Calculated properties

Calculations on the (100) surface of Cd4HgS3Se2 in Imm2 (8.4 Å film) with Stillinger-Weber (force field) yield a surface energy γ of 0.81 J/m^2.

Calculations on the intermetallic MnPt2Zn8(0 0 1) surface in Immm (10.5 Å thick layer) with HISS (remark: not the ground state; doubtful: it includes the strain energy of another functional's geometry) yield a surface energy γ of 1.55 J/m^2.